Q: What does DFT (PBE) give for Fe$_2$Co$_4$TlGa in #166?
A: The E$_{form}$ is 0.08 eV/atom.

Q: What does DFT (PBE) give for ordered MgS$_{0.5}$Se$_{0.25}$Te$_{0.25}$ in #156?
A: The E$_{form}$ is -1.20 eV/atom.